Calculated properties

[ωB97X-D3(BJ)] the reactant complex of the gas-phase protolysis ScCp3 + N2H4 → Sc(NH2NH)Cp2 + CpH, singlet: Sc–C distance (bond broken in the reaction) = 2.43 angstrom, Sc–C Mayer BO (bond cleaved in the reaction) = 0.80, H–N distance (bond broken in the reaction) = 1.03 angstrom, H–N Mayer BO (bond cleaved in the reaction) = 0.89, distance between the Sc and N atoms that become bonded in the reaction = 2.30 angstrom, Sc–N Mayer BO (bond made in the reaction) = 0.55
[RPBE-D3//r2SCAN+rVV10] Ta(NMe2)5 adsorbed on bare wurtzite ZnO(10-10), associative (non-dissociative) adsorption at 0.54 nm⁻² (remark: not checked against measurements): energy of adsorption, negative when adsorption is favorable = -2.38 eV
[r²SCAN] host Si-O bond close to the interface of an amorphous HfO2 film on amorphous SiO2, 1.3 Å into the amorphous SiO2 from interface 1, total charge 0, reaction: among the atoms of Si-O + HCl, a step that breaks Cl-H and forms O-H and Si-Cl (remark: one path at one site in one model; not checked against measurements): energy of the final state relative to the initial state = 2.54 eV
[PBEsol on rescaled r2SCAN geometries] iridium in Fm-3m, freestanding nanowire (growth direction [111], diameter 1.52 nm), 85 atoms per unit cell, T = 300 K, transport along the wire axis (remark: not checked against measurements): Sharvin conductance = 11.0 G₀, Sharvin conductance per unit cross section GSh/A = 0.474 ×10¹⁵ S/m², area-normalized ballistic conductance relative to bulk = 0.246, bulk-normalized conductivity (CRTA, same τ as bulk) = 0.0481
[HISS] an O vacancy with added H near the interface of amorphous HfO2 on amorphous InGaZnO4, 2.0 Å into the amorphous InGaZnO4 from interface 2 (remark: one site in one model; a nearby site is lower; a lower state of another sort isn't counted; a lower structure may be missing; the passivant doesn't stay bonded at the defect; includes a wider rearrangement of the stack; its depth differs with its charge; not checked against measurements): ΔE_pass relative to H2 molecules, EF at mid-gap of a-InGaZnO4 (negative = exothermic) = -1.85 eV
[RPBE] Ge_2Si≡Ge• near SiO2 on relaxed Si0.25Ge0.75(001), 0.5 Å into the Si0.25Ge0.75 from interface 2, total charge 0, reaction: Ge-H → H in one of that atom's back bonds (remark: one path at one site in one model; the same calculation in HSE06 missed its lab check): forward reaction barrier = 1.24 eV
[r²SCAN] amorphous oxide of Ga and Zn in the atomic ratio 2:1, O atom (bonded to 2 Ga and 1 Zn; 2.83 Å from the defect) at interstitial H (charge -1; as H on metal; nearest metals Ga at 1.7 Å, Ga at 1.8 Å, Zn at 2.7 Å, Zn at 3.0 Å and Ga at 3.1 Å) (remark: such values missed their lab check; a learned potential made the glass; usually not the lowest form at this charge): ¹⁷O quadrupole coupling C_Q (eQV_zz/h) = 5.42 MHz, electric-field-gradient (EFG) asymmetry η = 0.84
[ωB97M-V//PBE0-D3(BJ)] the gas-phase reaction CrCp2 + NH3 → CrCp(NH2) + CpH (remark: not checked against measurements; a ground state's spin is unsure): Gibbs free energy of reaction at 500 K and 1 bar = 88 kJ/mol, Gibbs free energy of reaction at 700 K and 1 bar = 74 kJ/mol
[G0W0@ωB97X-D3(BJ)//ωB97X-D3(BJ)] gaseous As(iPr)3, name: triisopropylarsine: binding energy of occupied level 7 counted down from the HOMO, degenerate levels counted once = 14.2 eV, binding energy of occupied level 8 counted down from the HOMO, degenerate levels counted once = 14.8 eV, binding energy of occupied level 9 counted down from the HOMO, degenerate levels counted once = 15.3 eV, binding energy of occupied level 10 counted down from the HOMO, degenerate levels counted once = 15.7 eV, binding energy of occupied level 11 counted down from the HOMO, degenerate levels counted once = 17.0 eV, binding energy of occupied level 12 counted down from the HOMO, degenerate levels counted once = 19.1 eV
[ωB97M-V//r2SCAN+rVV10] amorphous-state AlOF, ligand transfer F* + BBr3 → Br* + BFBr2, which hands Br to a top Al atom (originally bonded to 4 F and 2 O), 1.39 nm² slab cell (remark: r2SCAN+rVV10 missed its lab check on barriers; a lower path may exist; includes a rearrangement after desorption; one site of one small amorphous model; the saddle may be that of another motion; the starting site has a lower form): max_(i<j) (Ej − Ei) along the reaction path, including desorption = 0.89 eV
[r²SCAN] amorphous multicomponent oxide with In, Ga and Zn cations in a mole ratio of 3:2:1, O atom (bonded to 3 In; 3.72 Å from the defect) at interstitial H (charge -1; as H on metal; nearest metals In at 1.8 Å, Ga at 2.5 Å, Zn at 2.7 Å, In at 3.0 Å and Ga at 3.1 Å) (remark: such values missed their lab check; a learned potential made the glass; usually not the lowest form at this charge): ¹⁷O quadrupole coupling C_Q (eQV_zz/h) = 3.17 MHz, electric-field-gradient (EFG) asymmetry η = 0.80
[r2SCAN with a full core hole] amorphous oxide of In and Ga in the atomic ratio 2:1, O atom (neighbours Ga at 1.99 Å (which has 4 O), In at 2.16 Å (5 O), In at 2.20 Å (5 O), In at 2.28 Å (4 O); 3.99 Å from the defect) at an O vacancy (charge 0; the missing O was bonded to 3 In; nearest metals In at 1.7 Å, In at 2.0 Å, In at 2.2 Å, In at 3.2 Å and In at 3.3 Å), broadening = 1 eV, energy calibrated to expt. ZnO peak (remark: such values missed their lab check; a learned potential made the glass): O K-edge absorption onset at a cross section of 0.25 Mb = 531.68 eV, centre of gravity of the oxygen K-edge X-ray absorption spectrum over 528–548 eV = 538.15 eV, energy of the 1st of 3 peaks in the oxygen K-edge X-ray absorption spectrum = 533.9 eV, energy of the 2nd of 3 maxima in the oxygen K-edge X-ray absorption spectrum = 535.9 eV, O K-edge absorption peak energy (3rd of 3 peaks) = 540.2 eV
[transition-state theory with Eckart tunneling on ωB97M-V//ωB97X-D3(BJ)] gas-phase abstraction Co(EtCp)2 + CH3 → Co(cyclo[C(CHCH3)CHCHCHCH])(EtCp) + CH4 (remark: not checked against measurements): log₁₀[k∞(100 °C)/(cm³ molec⁻¹ s⁻¹)] = -16.9, log₁₀[k∞(200 °C)/(cm³ molec⁻¹ s⁻¹)] = -16.2, log₁₀[k∞(300 °C)/(cm³ molec⁻¹ s⁻¹)] = -15.6, log₁₀[k∞(400 °C)/(cm³ molec⁻¹ s⁻¹)] = -15.2
[r²SCAN] Au atom occupying an Ru site in amorphous Ru72B28, unweighted average over sites (remark: this method missed its lab check; a learned potential made the glass; some hops end in hardly any well; some hops differ from the host atom's; sites were chosen for an easy hop of the host's atom): Q − Q_self for the vacancy hop, with Ru as the self-diffusing atom (barrier difference less binding) = -0.76 eV
[DD-RSH-CAM] α-quartz germanium oxide, Co incorporated on the Ge sublattice (Co_Ge) (remark: this method missed its lab check on levels): zero-phonon line for electron capture in charge state 0 = 4.88 eV, relaxation energy for electron capture in charge state 0 = 1.11 eV, average phonon energy for electron capture in charge state 0 = 107 meV, S (Huang–Rhys, lower bound) for e⁻ capture at q = 0 = 10.4, classical barrier for nonradiative electron capture in the 0 charge state = 3.20 eV, peak photon energy emitted if electron capture by the 0 charge state is radiative = 3.77 eV
[RPBE//r2SCAN+rVV10] otherwise H-covered 3C-SiC(001)-2×1, reaction PH3(g) → PH2* + H* (dissociative adsorption) at the two atoms of one dimer (bare Si and bare Si), 1.52 nm² cell (remark: not checked against measurements): adsorption energy prior to reaction, negative for binding = -0.49 eV, reaction energy with the separated reactants as the zero of energy, to the product = -2.41 eV
[RPBE on rescaled r2SCAN geometries] TiAlN2 in I41/amd, Ar trapped at a vacancy of Al, Ar next to 6 N and 3 Ti and 5 Al, one Ti atom moved from its own site to a site of Al, including the vacancy's formation, Ar taken from Ar gas, removed Al referred to the pure element (remark: not checked against measurements): solution energy without ZPE correction = 9.58 eV, energy of dissolution (r2SCAN ZPVE included) = 9.64 eV
[r2SCAN + T-matrix and Boltzmann transport] bixbyite indium sesquioxide, Bi incorporated on the In sublattice (Bi_In), C2 site of the In sublattice, net charge +2, 1x10^20 defects per cm^3, ignoring scattering by free electrons and holes (remark: this method missed its lab check on dopants that give free carriers; the defect's scattering is probably a little low): reduction in lattice thermal conductivity at 300 K = 8.7 %, increase in thermal resistivity at 300 K = 7.1 m K/kW
[r²SCAN] amorphous oxide of In and Zn in the atomic ratio 1:5, O atom (bonded to 4 Zn; 3.65 Å from the defect) at interstitial H (charge +1; as a hydroxyl; nearest metals Zn at 2.3 Å, Zn at 2.4 Å, Zn at 2.6 Å, Zn at 2.7 Å and Zn at 2.8 Å) (remark: not checked against measurements; a learned potential made the glass; includes a lasting rearrangement of the glass; without the cell's charged background, about 0.2 eV higher per unit of positive charge; with the core hole its sign may differ): ΔEB(O 1s, initial state) with respect to the pristine-film O average = 0.19 eV, O 1s BE shift (initial state only, same atom, defective minus pristine) = 0.35 eV
[r²SCAN] amorphous In-Ga oxide (In:Ga = 1:5), O atom (bonded to 1 In and 2 Ga; 3.31 Å from the defect) at an O vacancy with two H 3.9 and 4.1 Å away (charge 0; as two H on metals; the missing O was bonded to 3 Ga; the metals nearest to the vacant site are Ga at 2.1 Å, Ga at 2.1 Å, Ga at 2.8 Å, Ga at 2.9 Å and Ga at 2.9 Å) (remark: not checked against measurements; a learned potential made the glass; includes a lasting rearrangement of the glass; with the core hole its sign may differ): ΔEB(O 1s, initial state) with respect to the pristine-film O average = -0.34 eV, O 1s BE shift (initial state only, same atom, defective minus pristine) = -0.38 eV
[PW6B95-D3(BJ)//ωB97X-D3(BJ)] bimolecular gas-phase exchange RhF6 + Ga(CH3)3 → Rh(CH3)F5 + Ga(CH3)2F (remark: not checked against measurements; a species has a lower, rearranged form; a species is a high-lying quartet, not what would really form): H(products) − H(reactants) at 298 K = -211.2 kJ/mol
[r2SCAN+rVV10//rev-vdW-DF2] Si2H6* → SiH3SiH2* + H* on the Ni-terminated δ-Ni2Si(100) surface (b < a < c setting) with 5.7 Cl/nm² preadsorbed, slab cell with a surface area of 1.05 nm² (remark: not checked against measurements; the layer rearranges into a higher form than its reference, and a lower one may exist; it may split as it lands; an adsorbate has partly split): ΔE of reaction with adsorbates at infinite separation = -0.74 eV
[r²SCAN] diamond-cubic germanium, substitutional Si paired with O at an interstitial site (Si_Ge–O_i), at the measured lattice, charge 0, Cs symmetry, atom: the defect's O, with 1 Si and 1 Ge as neighbours: largest principal self-force constant with all other atoms frozen = 49.3 eV/Å², second-largest eigenvalue of the single-atom Hessian (all other atoms frozen) = 4.77 eV/Å², on-site IFC (softest axis, other atoms fixed) = 0.97 eV/Å²
[r2SCAN+rVV10] isolated slab of 6 cation layers cleaved from bulk α-Al2O3 (corundum, R-3c) along the (11-20) plane, indexed with a = 4.8 Å, b = 4.8 Å, c = 13.0 Å, 1 × (3 O → 2 N) per face per 36 Å² cell (remark: not checked against measurements): cation layer 1 effective coordination number (layers numbered from the surface, mean of top and bottom) = 4.4, cation layer 2 effective coordination number (layers numbered from the surface, mean of top and bottom) = 5.5, cation layer 3 effective coordination number (layers numbered from the surface, mean of top and bottom) = 5.8
[r2SCAN-D4//ωB97X-D3(BJ)] gas-phase abstraction Sc(Me-amd)3 + CH3 → Sc(CH3NC(CH3)NCH2)(Me-amd)2 + CH4, Me-amd: N,N'-dimethylacetamidinate (remark: the same calculation in ωB97M-V missed its lab check on transition metals' reaction enthalpies): H(products) − H(reactants) at 298 K = -83.8 kJ/mol
[RPBE] isolated W atom on Rh(111) precovered with 1/4 monolayer of O (remark: the same calculation in r2SCAN+rVV10 missed its lab check on metal adatoms; the adatom is metastable, as it's lower once it enters or rearranges the surface; the added element's arrangement is assumed): E_ads (vs. isolated atom, negative = bound) = -4.767 eV
[optB86b-vdW on r2SCAN geometries] iridium(IV) oxide in P4_2/mnm, Be incorporated on the Ir sublattice (Be_Ir) (remark: not checked against measurements): solution energy of Be relative to bulk Be and bulk Ir = -2.57 eV
[PBEsol] α-cristobalite SiO2(101) slab bearing 4.9 single silanols (≡Si-OH) per square nanometer of surface, band of the O-H stretch of OH bonded to Ru (one mode per cell) at the reacting site after the step O-Ru(C5H5)* + H2O + H2O → O-Ru(OH)* + CpH + H2O (earlier: RuCp2 binds at O-H and loses Cp as CpH), 1.6 nm² per periodic cell (remark: not checked against measurements; the product may have lower forms): surface-normal component of the infrared intensity per cell = 8.3 km/mol
[r2SCAN+rVV10] TiN(111), with a full layer of NH in the places of the next N, Cl atom (in Cl3Zr; bonded to Zr; accepting an H bond from N; one of 3 alike) of the adsorbed product of the step N-H* + ZrCl4 → N-ZrCl3* + HCl, coverage 1.08 per nm² (remark: an idealized termination; the product may have lower forms): bonded Cl–Zr distance = 2.43 angstrom, H···A hydrogen-bond length (accepted from N) = 2.25 angstrom, height relative to the topmost heavy atom of the surface before adsorption = 2.9 angstrom
[harmonic transition-state theory on RPBE//rev-vdW-DF2] HF dissociation (HF* → F* + H*) on Mo3Si(110), Si terminated, at a F precoverage of 17.7 per nm², slab cell with a surface area of 1.35 nm² (remark: the surface itself rearranges; the layer rearranges into a higher form than its reference, and a lower one may exist; the barrier may be too high, as the path starts above the reactants' lowest state): log₁₀(k_−1/s⁻¹), reverse step, per site with θ = 1 for each reacting adsorbate, T = 300 °C = -1.6
[r²SCAN] zirconium oxide in P4_2/nmc, Ca incorporated on the Zr sublattice (Ca_Zr): nearest-neighbour distance dNN of Ca (neighbour: O), charge 0 = 2.25 angstrom, Ca displacement from the ideal lattice site, charge state 0 = 0.09 angstrom
[ωB97M-V/C-PCM//B3LYP-D4] B(OH)2-OSi(OH)3 + H3O⁺ acid hydrolysis reaction in water (B-O cleavage, borosilicate glass cluster model), 6 additional explicit waters, etchant concentration 1 mol/L, associative mechanism, alternative to the lowest-energy path located (remark: this method missed its lab check; probably too high, as the hydronium must stay beside the bond): ΔG‡ at 25 °C (maximum rise in G from the reactants or any prior minimum) = 64.5 kJ/mol